{"formula": "ZrCr3Ge2", "sg": "P63/mmc", "xc": "DFT-r2SCAN", "unscreened plasma energy of the conduction electrons [eV]": 1.79, "unscreened plasma energy (minimum over polarisation directions) [eV]": 1.74, "lowest plasmon energy [eV]": 17.67, "fraction of incident sunlight absorbed by an opaque specimen [%]": 46, "luminous transmittance of a 10 nm thick film [%]": 21, "hyperbolic bandwidth [eV]": 0.00}
{"formula": "Fe2Zn", "sg": "Cmcm", "xc": "DFT-r2SCAN", "unscreened plasma energy of the conduction electrons [eV]": 5.99, "unscreened plasma energy (minimum over polarisation directions) [eV]": 5.62, "lowest plasmon energy [eV]": 15.30, "−Re(ε)/Im(ε) at a wavelength of 633 nm": 0.24, "fraction of incident sunlight absorbed by an opaque specimen [%]": 37, "luminous transmittance of a 10 nm thick film [%]": 26}
{"formula": "Ba2Pd3ZnSb4", "sg": "P-4m2", "xc": "r2SCAN+rVV10", "unscreened plasma energy of the conduction electrons [eV]": 3.68, "unscreened plasma energy (minimum over polarisation directions) [eV]": 2.24, "lowest plasmon energy [eV]": 12.01, "−Re(ε)/Im(ε) at a wavelength of 633 nm": 0.01, "fraction of incident sunlight absorbed by an opaque specimen [%]": 47, "luminous transmittance of a 10 nm thick film [%]": 45}
{"formula": "Fe2Pt", "sg": "Immm", "xc": "DFT-r2SCAN", "unscreened plasma energy of the conduction electrons [eV]": 6.30, "unscreened plasma energy (minimum over polarisation directions) [eV]": 6.20, "lowest plasmon energy [eV]": 21.97, "−Re(ε)/Im(ε) at a wavelength of 633 nm": 0.18, "fraction of incident sunlight absorbed by an opaque specimen [%]": 36, "luminous transmittance of a 10 nm thick film [%]": 20}
{"formula": "ZrTaTe4", "sg": "P-3m1", "xc": "r2SCAN+rVV10", "unscreened plasma energy of the conduction electrons [eV]": 3.29, "unscreened plasma energy (minimum over polarisation directions) [eV]": 0.97, "lowest plasmon energy [eV]": 17.74, "fraction of incident sunlight absorbed by an opaque specimen [%]": 56, "luminous transmittance of a 10 nm thick film [%]": 58, "hyperbolic bandwidth [eV]": 0.24}
{"formula": "FeNi5Pt2", "sg": "I4/mmm", "xc": "DFT-r2SCAN", "unscreened plasma energy of the conduction electrons [eV]": 5.81, "unscreened plasma energy (minimum over polarisation directions) [eV]": 5.06, "−Re(ε)/Im(ε) at a wavelength of 633 nm": 0.60, "fraction of incident sunlight absorbed by an opaque specimen [%]": 28, "luminous transmittance of a 10 nm thick film [%]": 17, "hyperbolic bandwidth [eV]": 0.00}
{"formula": "Na3Sr7Pt2", "sg": "Cmmm", "xc": "DFT-r2SCAN", "unscreened plasma energy of the conduction electrons [eV]": 2.81, "unscreened plasma energy (minimum over polarisation directions) [eV]": 2.43, "lowest plasmon energy [eV]": 5.39, "−Re(ε)/Im(ε) at a wavelength of 633 nm": 1.5, "fraction of incident sunlight absorbed by an opaque specimen [%]": 35, "luminous transmittance of a 10 nm thick film [%]": 64}
{"formula": "Mg6Ag10Zn", "sg": "P-31m", "xc": "DFT-r2SCAN", "unscreened plasma energy of the conduction electrons [eV]": 7.05, "unscreened plasma energy (minimum over polarisation directions) [eV]": 6.93, "lowest plasmon energy [eV]": 7.96, "−Re(ε)/Im(ε) at a wavelength of 633 nm": 1.7, "fraction of incident sunlight absorbed by an opaque specimen [%]": 15, "luminous transmittance of a 10 nm thick film [%]": 32}
{"formula": "Nb3PSe3", "sg": "P63/m", "xc": "DFT-r2SCAN", "unscreened plasma energy of the conduction electrons [eV]": 2.02, "unscreened plasma energy (minimum over polarisation directions) [eV]": 1.63, "lowest plasmon energy [eV]": 20.44, "fraction of incident sunlight absorbed by an opaque specimen [%]": 54, "luminous transmittance of a 10 nm thick film [%]": 37, "hyperbolic bandwidth [eV]": 0.00}
{"formula": "NiSnAs", "sg": "Pmn21", "xc": "DFT-r2SCAN", "unscreened plasma energy of the conduction electrons [eV]": 4.86, "unscreened plasma energy (minimum over polarisation directions) [eV]": 3.03, "lowest plasmon energy [eV]": 17.07, "fraction of incident sunlight absorbed by an opaque specimen [%]": 39, "luminous transmittance of a 10 nm thick film [%]": 15, "hyperbolic bandwidth [eV]": 0.00}
{"formula": "In6Ga7", "sg": "R-3m", "xc": "DFT-r2SCAN", "unscreened plasma energy of the conduction electrons [eV]": 8.59, "unscreened plasma energy (minimum over polarisation directions) [eV]": 7.96, "lowest plasmon energy [eV]": 12.16, "−Re(ε)/Im(ε) at a wavelength of 633 nm": 3.1, "fraction of incident sunlight absorbed by an opaque specimen [%]": 8, "luminous transmittance of a 10 nm thick film [%]": 11}
{"formula": "HfZn2", "sg": "P63/mmc", "xc": "DFT-r2SCAN", "unscreened plasma energy of the conduction electrons [eV]": 3.04, "unscreened plasma energy (minimum over polarisation directions) [eV]": 2.18, "lowest plasmon energy [eV]": 14.26, "−Re(ε)/Im(ε) at a wavelength of 633 nm": 0.07, "fraction of incident sunlight absorbed by an opaque specimen [%]": 46, "luminous transmittance of a 10 nm thick film [%]": 33}